[r2SCAN] CaSnO3 in R-3: wavenumber of the lowest-lying optical phonon at the Brillouin zone centre (negative if imaginary) = 157.7 1/cm, average high-frequency dielectric constant = 3.579, mean long-wavelength refractive index = 1.892
[MACE-MPA-0+D3(BJ) (machine-learned potential)] Al2SeS in P3m1, fixed Ga2SeS cell: wavenumber of the lowest-lying optical phonon at the Brillouin zone centre (negative if imaginary) = 25.64 1/cm
[PET-MAD-S 1.6 (machine-learned potential)] GaAl4BAs6 in Cm: wavenumber of the lowest-lying optical phonon at the Brillouin zone centre (negative if imaginary) = 67.82 1/cm
[PBEsol] corundum-type indium sulfide, +3% shear, axes [0001] and [1-100]: wavenumber of the lowest-lying optical phonon at the Brillouin zone centre (negative if imaginary) = 61.33 1/cm
[HSE06] Zr3AuN in Pm-3m: wavenumber of the lowest-lying optical phonon at the Brillouin zone centre (negative if imaginary) = 86.16 1/cm
[MACE-MPA-0 (machine-learned potential)] Zr4AlN3 in Pm-3m: wavenumber of the lowest-lying optical phonon at the Brillouin zone centre (negative if imaginary) = 57.00 1/cm
[rev-vdW-DF2] KIrSe2 in R3m: wavenumber of the lowest-lying optical phonon at the Brillouin zone centre (negative if imaginary) = 100.8 1/cm
[PET-MAD-S 1.6 (machine-learned potential)] ZrPdAuSn in F-43m: wavenumber of the lowest-lying optical phonon at the Brillouin zone centre (negative if imaginary) = 60.37 1/cm